{"formula": "an extra Sn atom in amorphous HfO2", "case": "charge +2, mean over cells", "xc": "DFT (r2SCAN)", "remark": "a learned potential made the glass", "Bader charge of tin (Sn) at the beginning of the diffusion hop [e]": 1.42, "total spin magnetic moment at the initial NEB endpoint [μB]": 0.0, "Sn nearest-neighbor distance before migration [Å]": 2.09, "initial-state strain energy of the glass matrix for migration [eV]": 2.25}
{"formula": "excess Sn atom in non-crystalline Si4O5N2", "case": "defect charge +1, energetically preferred site of each cell, arithmetic mean over cells", "xc": "DFT (r2SCAN)", "remark": "a learned potential made the glass; charge or spin leaves the guest in some cells", "Bader effective charge of Sn, positive for electron loss [e]": 1.06, "total spin moment M_tot [μB]": 1}